Simulation summary

cubic lead titanate was studied in r²SCAN, where its bulk modulus equals 192 GPa. As measured, PbTiO3 (tetragonal perovskite, P4mm) has a bulk modulus of 85.7 GPa (X-ray diffraction).
Within PET-MAD-S 1.6 (machine-learned potential), tetragonal ordered Hf₀.₈Ti₀.₂N (I4/mmm) is found to have a bulk modulus of 230 GPa.
monoclinic ordered Ge₀.₂₅Si₀.₇₅ (P2/m) was studied in LDA, where its bulk modulus equals 91 GPa.
trigonal Mg₃CdZn₂Se₆ (P3m1) was studied in PET-OMat-S (machine-learned potential), where its bulk modulus equals 47 GPa.
rhombohedral BaAl₂HfO₆ (R3) was studied in PET-OMat-S (machine-learned potential), where its bulk modulus equals 141 GPa.
Within Stillinger-Weber (force field), CdZn5S3Se3 (Cm) is found to have a bulk modulus of 80 GPa.
orthorhombic ordered CdSe₀.₇₅Te₀.₂₅ (Pmm2) (constrained to the Hg₄Se₃Te lattice) was studied in GGA-PBEsol, where its bulk modulus equals 44 GPa.
spinel cadmium indium selenide (Fd3̄m) was studied in GGA-PBE, where its bulk modulus equals 51 GPa.